Calculated properties

When the neutral N_{i} defect in PdAg (P-6m2) (36-atom supercell) is calculated with rev-vdW-DF2, the N(E) within ~0.4 eV of E_F is 0.462 states/eV per atom.
When the neutral Vac_{Ti} defect (12-fold site) in TiW (R3) (32-atom supercell) is calculated with DFT (PBEsol) (remark: doubtful: the average over energy may be far from the value at the Fermi level itself, and can even change the other way), the N(E) within ~0.4 eV of E_F is 1.045 states/eV per atom.
When MgIr2O6 (P42/mnm) is calculated with DFT (PBEsol), the N(E) within ~0.4 eV of E_F is 0.507 states/eV per atom, the G_VRH is 89.75 GPa, the Young's modulus E in the Hill approximation is 237.5 GPa, the stiffness matrix element C11 is 261.9 GPa, the stiffness matrix element C12 is 201.4 GPa and the stiffness matrix element C13 is 170.5 GPa.
When the Pt_{Pd} defect in MgPdNiO4 (Imma) (1-in-4 replacement) is calculated with DFT (PBEsol), the N(E) within ~0.4 eV of E_F is 0.340 states/eV per atom, the spin polarization ratio near the Fermi energy is 34.72 %, the total spin magnetic moment of the cell is 7.311 μB and the highest spin moment of any atom is 1.418 μB.
We ran HSE06 hybrid DFT on Hf6N5 (C2/m) and found that its N(E) within ~0.4 eV of E_F is 0.291 states/eV per atom.
When the Au_{Rh} defect in WMoIrRh (Pmmm) (1-in-8 replacement) is calculated with WC, the N(E) within ~0.4 eV of E_F is 0.582 states/eV per atom.
We ran r2SCAN meta-GGA on the neutral Ge_{Pd} defect (10-fold site) in Ca2Pd6Ge3 (P31m) (33-atom supercell) and found that its N(E) within ~0.4 eV of E_F is 0.459 states/eV per atom.
When LaAg2Al3 (P6/mmm) is calculated with r2SCAN+SOC, the N(E) within ~0.4 eV of E_F is 0.299 states/eV per atom.
We ran HSE06 hybrid DFT on the neutral Vac_{Ga} defect in Ni2GaGeO6 (R3) (40-atom supercell) and found that its N(E) within ~0.4 eV of E_F is 0.075 states/eV per atom, its spin polarization ratio near the Fermi energy is 99.89 %, its total spin magnetic moment of the cell is 9 μB and its highest spin moment of any atom is 1.633 μB.
When Ta5CrC6 (P-1) is calculated with r2SCAN meta-GGA, the N(E) within ~0.4 eV of E_F is 0.296 states/eV per atom, the spin polarization ratio near the Fermi energy is 10.45 % and the highest spin moment of any atom is 2.347 μB.
We ran HSE12 on the Al_{Ni} defect in NbIrNiZn (I-4m2) (1-in-8 replacement) and found that its N(E) within ~0.4 eV of E_F is 0.354 states/eV per atom.
When the Ni_{Ir} defect (next to 1 Fe and 7 Ga) in FeIr6Ga5 (C2/m) (1-in-12 replacement) is calculated with optB88-vdW, the N(E) within ~0.4 eV of E_F is 0.549 states/eV per atom, the spin polarization ratio near the Fermi energy is -34.34 %, the total spin magnetic moment of the cell is 7.335 μB and the highest spin moment of any atom is 3.114 μB.
We ran DFT (PBEsol) on the S_{Se} defect in Y2TeSe (P63/mmc) (1-in-8 replacement) and found that its N(E) within ~0.4 eV of E_F is 0.345 states/eV per atom.
We ran HISS on Sr2MgAu4Ge3 (P-4m2) and found that its N(E) within ~0.4 eV of E_F is 0.311 states/eV per atom.
When the P_{N} defect in Z phase (NbCrN) (1-in-8 replacement) is calculated with DFT (PBEsol), the N(E) within ~0.4 eV of E_F is 0.423 states/eV per atom.
We ran HSE06 hybrid DFT on the neutral Cu_{Co} defect in CuCo2Te4 (I41/amd) (28-atom supercell) and found that its N(E) within ~0.4 eV of E_F is 0.292 states/eV per atom.